## Fe2 Ni1 W1(100) in I4̄m2, No. 119, t_film = 7.2 Å
optB86b-vdW results
net spin moment: 0.93 μB/atom

## In5 Sr1 in F4̄3m, No. 216
DFT-HSE06 results
average DOS within approximately ±0.4 eV of the Fermi level: 0.484 states/eV per atom

## inverse Heusler Mn₂CoSi in F4̄3m, No. 216
DFT (LDA) results
average DOS within approximately ±0.4 eV of the Fermi level: 0.802 states/eV per atom
spin polarization near EF: 51.04 %
largest atomic spin magnetic moment: 2.227 μ_B
magnetocrystalline anisotropy energy (positive for an easy axis): 0.000 meV atom⁻¹
MAE density (easy axis if positive): 0.000 MJ/m³
μ_orb of the most magnetic element: 0.016 μ_B

## ThCr2Si2-type LaCo₂Si₂, platinum-for-cobalt substitution (Pt_{Co}), on 1 of 10 sublattice sites
DFT-r2SCAN results
energy of substitution: -0.98 eV

## ordered InCl₀.₂₅I₀.₇₅ in Cmmm, No. 65, neutral indium vacancy (V_{In}) (next to 2 Cl and 4 I), 32-atom cell, μi = μi(pure element)
PET-OMat-S (machine-learned potential) results
remark: doubtful: the cell's symmetry or starting geometry may have kept it from a lower structure
formation energy E_f: 0.26 eV

## Cu1 O8 P2 Sr2 in C2/m, No. 12, neutral oxygen vacancy (V_{O}) (site 1 of 3), periodic cell with 26 atoms
DFT-r2SCAN results
remark: not the ground state
total spin moment per cell: 2 μ_B
largest atomic spin magnetic moment: 0.642 μ_B

## N1 Ti1 W1 in I4₁md, No. 109
DFT (LDA) results
remark: doubtful: it includes the strain energy of another functional's geometry
heat of formation: -1.05 eV per atom

## Mo1 N1 in P3m1, No. 156, cobalt-for-molybdenum substitution (Co_{Mo}), on 1 of 18 sublattice sites
DFT-HSE06 results
remark: doubtful: it includes the strain energy of another functional's geometry
energy of substitution: 0.54 eV

## RaAg2SiSe4 in I222, (001) surface, 12.5 Å film
DFT-PBEsol results
EA: 3.82 eV

## Ag1 Mn1 Sn1 Te3, (001)-oriented slab, ~9 Å thick, indexed on the ordered crystal's axes, outermost Te replaced by Se
PBEsol+DMFT results
maximum PM-phase persistent d-shell moment: 4.400 μ_B
maximum short-time (τ = 0) d-shell moment: 4.474 μ_B

## Ga2AlBAs4 in R3m, (11-20) surface, 7.7 Å film
DFT-PBEsol results
EA: 4.26 eV

## Ba2SnTe3 in P-3m1
DFT-PBEsol results
harmonic mean of the directional hole effective masses: 0.625 m0
G_VRH: 18.84 GPa
modulus of elasticity (Hill average): 48.10 GPa
C11: 58.67 GPa
C12: 17.49 GPa

## Fe1 Ga4 Ir1 Y2 in Amm2, No. 38, neutral iron antisite on the gallium site (Fe_{Ga}) (next to 1 Fe, 1 Ga and 2 Ir), periodic cell with 32 atoms
DFT-HSE06 results
remark: not the ground state
average DOS within approximately ±0.4 eV of the Fermi level: 0.361 states/eV per atom
spin polarization near EF: -0.39 %
total spin moment per cell: 14.59 μ_B
largest atomic spin magnetic moment: 3.374 μ_B

## Ca1 I1 N1 Sr1 in P6̄m2, No. 187, neutral iodine vacancy (V_{I}) (next to 6 Sr), periodic cell with 32 atoms
DFT-PBEsol results
remark: doubtful: the moment doesn't fit the electron count, so bands are partly filled on this k-mesh
total spin moment per cell: 0.778 μ_B
largest atomic spin magnetic moment: 0.013 μ_B

## B2 F8 V1 in C2/m, No. 12, neutral fluorine self-interstitial (Fᵢ), periodic cell with 33 atoms
rVV10 results
total spin moment per cell: 8 μ_B
largest atomic spin magnetic moment: 2.358 μ_B

## Ir1 Si1 Sr1(100) in P4/nmm, No. 129, t_film = 8.2 Å
DFT-r2SCAN results
mean nearest-neighbour distance: 2.576 angstrom
film thickness t from the outermost nuclear positions: 6.937 angstrom
closest atom–atom distance: 2.303 angstrom